DFT results

| formula | space group | case | functional | computed bandgap [eV] |
|---|---|---|---|---|
| Au₅Zn₂Al₂ | C2/m | (010) surface, d_slab = 6.5 Å | GAM | 0.0 |
| MgMn₂F₆ | R3̄ | - | GW (G0W0@r2SCAN) | 6.6 |
| Mg₄In₃Ga₂ | C2/m | (001) surface, d_slab = 8.9 Å | vdW-DF-C09 | 0.0 |
| Ge₂N₂S | Cmc2₁ | - | HSE06 | 3.8 |
| Zr₂NbIn | - | (110) slab, thickness ≈ 12 Å, Sn substituted for the outermost In | HSE06 | 0.0 |
| K₂PbSnAs₂ | P3m1 | (112̄0) surface, d_slab = 6.3 Å | HISS+SOC | 0.9 |
| CaTaN₂ | R3̄m | - | HISS+SOC | 0.0 |
| TiNb₂Ru₃ | P4/mmm | (110) surface, d_slab = 8.6 Å | HSE06 | 0.0 |
| Ti4NO | I41md | (110) surface, 12.3 Å film | HISS | 0.0 |
| Sc2HfCu | - | (110) film, about 9 Å thick (on the ordered crystal's own axes), with Ag for the outermost Cu | HISS | 0.0 |
| Pt₃Sn₄ | C2/m | (001) surface, d_slab = 10.8 Å | HSE12s | 0.0 |
| Ta2W | Cmcm | (110) surface, 9.4 Å film | HSE06 | 0.0 |
| V₄Al₅ | I4/mmm | (001) surface, d_slab = 5.3 Å | r2SCAN | 0.0 |
| MoNi₇ | Amm2 | - | r2SCAN | 0.0 |
| Cd₂YAg | Imm2 | - | r2SCAN+SOC | 0.0 |
| NiSi2 | - | (311) film, about 15 Å thick, with Al for the outermost Si | r2SCAN | 0.0 |